Simulation summary

Q: What does HSE03 give for Al2ZnCo (space group No. 63)?
A: The computed electronic band gap is 0.00 eV.

Q: What does HSE06 give for Ga2CuTa (space group No. 123)?
A: The computed electronic band gap is 0.00 eV.

Task: estimate the vdW-DF-cx result for HfZr2S2Se4 (space group No. 156) (-1.5% biaxial strain in the (0001) plane) (remark: doubtful: the gap is so narrow that the bands may be crossed or inverted).
Answer: computed electronic band gap 0.13 eV

Task: estimate the HSE06 result for Pt3AgSi6 (space group R-3m).
Answer: computed electronic band gap 0.00 eV